Simulation summary

r2SCAN on HSE06 geometries run on monoclinic HfO₂ (P2₁/c), Cuᵢ–Y_{Hf}, charge +1, spin 1/2, about C1 symmetry, nucleus: Cu with 4 O at 1.90 to 1.92 Å and 2 Hf at 2.55 Å, part of the defect and with the most spin finished: Voronoi atomic spin population ρ = 0.564 electrons
HSE06 run on 4H-SiC (P63mc), Si on C's site next to Ti on Si's site, 4H polytype, charge +1, spin 1/2, on the quasi-cubic site of C and the quasi-cubic site of Si, about C3v symmetry, nucleus: Si with 4 C at 1.84 to 1.98 Å and 1 Ti at 2.57 Å, 4.62 Å from the atom with the most spin, mean of 3 alike finished: Voronoi atomic spin population ρ = 0.015 electrons, spin-up minus spin-down p occupation in the atom's PAW sphere = 0.009 electrons, d-projected spin magnetization within the atom's PAW sphere = 0.002 electrons